r2SCAN+rVV10 predicts that a gain peak (mostly the C-H stretch of CH bonded to two C and O) in the infrared difference spectrum (after less before, reacting groups only, field normal to the surface, 20 cm-1 line width) of the step O-H* + Hf(OiPr)4 → O-Hf(OiPr)3* + iPrOH on SiO2(101) (α-cristobalite, 4.9 single silanols/nm²) (A_cell = 1.6 nm²) (remark: such values missed their lab check in r2SCAN+rVV10; the product may have lower forms) has a band position (harmonic approximation) of 2978 1/cm.